In the lab, Al2CdO4 (cubic) shows a formation enthalpy of -1916.9 kJ/mol (298 K).
Q: What does r2SCAN give for Al2CdO4 (R-3)?
A: The formation energy is -2.7 eV/atom.

Q: What does r2SCAN+rVV10 give for AgCsIn2Te4 (P3121)?
A: The formation energy is -0.5 eV/atom.